First-principles data

We ran ωB97M-V//ωB97X-D3(BJ) on gaseous Mo(CO)2 (name: dicarbonylmolybdenum) (remark: not checked against measurements) and found that its vertical detachment energy of the anion is 1.29 eV. We ran RPBE//rev-vdW-DF2 on the reaction cyclo[CH(O)CHCHCHCH]* → (Cp)* + O* on Ru(10-15) (remark: not checked against measurements) and found that its reaction energy relative to isolated adsorbed species, without coadsorbate interactions is -1.39 eV. When polar orthorhombic (Pca21) Hf0.5Zr0.5O2 ((001) film at -1% biaxial strain, one quasi-random Hf16Zr16O64 cell, lowest unconstrained path found for polarization reversal in 32 formula units) is calculated with LDA (remark: not checked against measurements), the ferroelectric switching energy barrier is 33.4 meV per formula unit. When the reaction SiF* → F* + Si* on Si-terminated hexagonal MoSi2(10-11) is calculated with optB88-vdW//rev-vdW-DF2 (remark: the same calculation in rev-vdW-DF2 missed its lab check), the forward barrier Ea,fwd, referenced to the adsorbed reactant is 1.01 eV. When a shorted capacitor of wurtzite AlN (0001) between Ti-ended TiN(111) electrodes (12 cation planes thick, rock-salt TiN strained to fit the film, abrupt single-domain model, planes counted from the interface that the polarization points away from) is calculated with r²SCAN+rVV10 (remark: not checked against measurements), the average Bader charge of the cations in cation plane 1 is 2.39 e, the average Bader charge of the cations in cation plane 2 is 2.40 e, the average Bader charge of the cations in cation plane 3 is 2.40 e, the average Bader charge of the cations in cation plane 4 is 2.40 e, the average Bader charge of the cations in cation plane 5 is 2.40 e and the average Bader charge of the cations in cation plane 6 is 2.40 e. We ran r²SCAN+rVV10 on the reaction O-[C5H13O2Si]* + Hf(NMe2)4 → O-Hf(NMe2)3* + [C5H13O2Si]NMe2* (Hf(NMe2)4 = tetrakis(dimethylamido)hafnium) at a full inhibitor layer of trimethoxy(propyl)silane (bound by Si(nPr)(OMe)3 + H* → SiC5H13O2* + CH4O; 2.5 per nm²), less one molecule per cell, on amorphous HfO2 with 6.7 OH per nm² (1.19 nm² cell) (remark: not checked against measurements; one patch of a glass that a learned potential made; other bonds change too) and found that its reaction energy from the separated reactants to the adsorbed products is -0.19 eV. When the reaction O-H* + HfCl4 → O-HfCl3* + HCl at a full inhibitor layer of pyridine (bound by pyridine + H* → C5H6N*; 1.4 per nm²), less one molecule per cell, on amorphous TiO2 with 4.1 OH per nm² (1.46 nm² cell, gas at 10 Pa) is calculated with transition-state theory on ωB97M-V//r²SCAN+rVV10 (remark: not checked against measurements; one patch of a glass that a learned potential made; with estimated vibrations), the log10 of the net turnover frequency in s⁻¹ at 150 °C, neglecting competing reactions is -4.4, the log10 of the net turnover frequency in s⁻¹ at 250 °C, neglecting competing reactions is -1.0 and the log10 of the net turnover frequency in s⁻¹ at 350 °C, neglecting competing reactions is 1.2. We ran r²SCAN+rVV10 on the band of the Si-O stretch of OH bonded to Si (mixed with the motion of the slab's own bonds; 2 modes per cell) on dried amorphous SiO2 with strained, exposed Si sites and 1.4 free OH/nm² (1.5 nm² cell) (remark: not checked against measurements; one small patch, and a learned potential made the glass) and found that its IR intensity per cell with the field normal to the surface is 32 km/mol. We ran r²SCAN-D4//ωB97X-D3(BJ) on the gas-phase dissociative ionization e⁻ + GaMe2Ph → GaMe2 + Ph⁺ + 2 e⁻ (remark: not checked against measurements) and found that its thermochemical threshold at 0 K is 11.70 eV. When the reaction HfO(OH)2(g) + e⁻ → HfO(OH)(g) + OH⁻(g) is calculated with r²SCAN-D4//ωB97X-D3(BJ) (remark: not checked against measurements), the thermochemical threshold at 0 K is 3.42 eV. When interstitial hydrogen in amorphous gallium zinc oxide (Ga:Zn = 5:1) is calculated with DD-PBE0 + transition-state theory with r²SCAN prefactors (remark: a learned potential made the glass; the activation energy is too high, to judge by measurements), the standard deviation across samples of the Arrhenius activation energy of defect diffusion, charge state +1, 100 to 400 °C is 0.33 eV. When the gas-phase dissociative electron attachment e⁻ + WH2Cl3 → WH2Cl2⁻ + Cl is calculated with CCSD(T)//ωB97X-D3(BJ) (remark: not checked against measurements; a structure keeps a stray imaginary mode), the thermochemical threshold at 0 K is 1.73 eV. When tricarbonyl(cycloheptatriene)molybdenum adsorbed on H-passivated Si(100)-2×1 with each dimer atom bonded to one H (1.18 nm² cell) is calculated with r²SCAN+rVV10, the change in surface dipole moment per simulation cell upon adsorption (positive when its positive end faces outward) is 0.30 e Å, the ZPVE contribution to the adsorption energy is 0.01 eV and the harmonic adsorption entropy at 250 °C and 1 bar is -188 J/(mol K). When the reaction [C5H7O2]* + Mo(C6H6)2 → [C5H7O2]Mo(C6H6)* + C6H6 at a full inhibitor layer of acetylacetone (enol) (bound by Hacac + NH2* → C5H7O2* + NH3; 3.4 per nm²), less one molecule per cell, on a-Si3N4 surface bearing 4.3 NH2 groups and 4.3 NH groups per nm² (1.16 nm² cell, gas at 10 Pa) is calculated with transition-state theory on r²SCAN+rVV10 (remark: not checked against measurements; a structure isn't fully relaxed; from a constrained structure, not a true saddle; its edge-sharing tetrahedra may be unusually reactive; one patch of a glass that a learned potential made; the slab has a lower form; with estimated vibrations), the log10 of the net turnover frequency in s⁻¹ at 150 °C, neglecting competing reactions is -8.1, the log10 of the net turnover frequency in s⁻¹ at 250 °C, neglecting competing reactions is -6.6 and the log10 of the net turnover frequency in s⁻¹ at 350 °C, neglecting competing reactions is -5.6. We ran GGA-PBEsol on D022 vanadium trialuminide (space group I4/mmm, #139) (D022 structure) (remark: not checked against measurements) and found that its aa component of the squared intraband plasma frequency, (ħω_p,aa)² is 1.49 eV² and its (ħω_p,c)² is 2.09 eV². When an isolated neutral N–N atom pair (lowest electronic state found, relative to the separate atoms) is calculated with scalar-relativistic r²SCAN (remark: not checked against measurements), the interaction energy at a separation of 0.25 Å is 760.9 eV, the interaction energy at a separation of 0.3 Å is 519.4 eV, the interaction energy at a separation of 0.35 Å is 374.2 eV, the interaction energy at a separation of 0.4 Å is 273.9 eV, the interaction energy at a separation of 0.45 Å is 197.1 eV and the interaction energy at a separation of 0.5 Å is 138.5 eV. When wurtzite ZnO with 25% Mg on the cation sublattice, the Mg atoms filling neighboring basal planes in turn (stress-free, Zn36Mg12O48 cell) is calculated with HSE (remark: this method missed its lab check), the calculated electronic band gap (counting any defect levels) is 2.94 eV. When the Be–Os pair (neutral atoms, isolated) (lowest electronic state found, relative to the separate atoms) is calculated with scalar-relativistic ωB97M-V (remark: not checked against measurements; lacks spin-orbit coupling, which matters here), the interaction energy at a separation of 0.7 Å is 158.7 eV, the interaction energy at a separation of 0.8 Å is 94.61 eV, the interaction energy at a separation of 0.9 Å is 57.15 eV, the interaction energy at a separation of 1 Å is 35.33 eV, the interaction energy at a separation of 1.1 Å is 21.93 eV and the interaction energy at a separation of 1.2 Å is 13.64 eV. We ran DD-PBE0 on r²SCAN geometries on Bi_i in amorphous Si3N4 (Fermi level at mid-gap) (remark: not checked against measurements; a learned potential made the glass; the guest binds to a flaw of the glass in some cells) and found that its charge state with the lowest formation energy is 1 e. When N_O in a-InGaZnO4 (at an O site originally bonded to Ga at 1.89 Å, Zn at 1.95 Å, In at 2.12 Å) is calculated with HISS (remark: a learned potential made the glass; not checked against measurements, and a related check on crystals missed; a single hole may be bound too weakly; one site in one model), the trap depth Ec − Et (-1/0) is 1.14 eV and the trap level Et − Ev (-1/0) is 2.16 eV. We ran optB88-vdW//r²SCAN+rVV10 on the reaction C2H5O* + H2O → EtOH + OH* at a full inhibitor layer of ethanol (bound by EtOH → C2H5O* + ½ H2; 6.7 per nm²) on clean W(110) (1.48 nm² cell) (remark: r2SCAN+rVV10 missed its lab check on layers' densities and losses; includes a rearrangement of the surface) and found that its transition-state energy relative to the adsorbed state is 0.01 eV. We ran r²SCAN+rVV10 on Gd-doped wurtzite AlN with Gd on 41.7% of cation sites (stress-free, one quasi-random Al28Gd20N48 cell) and found that its ε11^S (static, ⊥ c) is 11.68 and its ε∥(0) for E ∥ c at fixed strain is 14.21. We ran r²SCAN on a Ga atom (bonded to 5 O; 3.69 Å from the defect) at interstitial H (charge -1; as a hydroxyl; nearest metals Zn at 2.4 Å, Zn at 2.5 Å, Zn at 2.6 Å, In at 2.8 Å and Zn at 3.1 Å) in amorphous In-Ga-Zn oxide (In:Ga:Zn = 1:1:2) (remark: such values missed their lab check; a learned potential made the glass; it may ionize in a larger cell; metals trap two of the electrons, and in HSE06 such forms are almost never as stable as charge +1) and found that its ⁷¹Ga quadrupole coupling constant (C_Q) is -11.3 MHz and its quadrupolar asymmetry parameter ηQ is 0.84. When the zirconium self-interstitial (Zr_{i}) in dizirconium silicide (space group I4/mcm, #140) is calculated with r²SCAN (remark: not checked against measurements), the ΔVm (c axis) is 1.2 Å³, the ν* (Vineyard), ∥ c is 37 THz and the unstable-mode frequency (magnitude) at the saddle point for diffusion along [001] is 1.7 THz.